SrIrRhO6 (space group P312) | DFT-HSE06 (remark: doubtful: the run may have ended in a false, metastable or unconverged electronic or spin state) | largest on-site spin moment: 1.320 μ_B
rhombohedral Co4NiVS8 (space group R3m, #160), +1% biaxial strain in the (0001) plane | r2SCAN+rVV10 | largest on-site spin moment: 2.159 μ_B